Computed values

Q: What does GGA-PBEsol give for randomly placed In atoms on Ir sites in Ir (Fm-3m) (2.9 per 100 lattice sites)?
A: The typical In–In nearest-neighbor distance is 4.53 Å, the typical nearest-neighbor distance from In to Ir is 2.73 Å and the typical Ir–Ir nearest-neighbor distance is 2.69 Å.

Task: estimate the GGA-PBEsol result for indium atoms randomly occupying tantalum lattice sites in cubic tantalum (Im3̄m) (N_defects/N_sites = 3.0/100).
Answer: typical In–In nearest-neighbor distance 4.75 Å, typical nearest-neighbor distance from In to Ta 2.91 Å and typical Ta–Ta nearest-neighbor distance 2.80 Å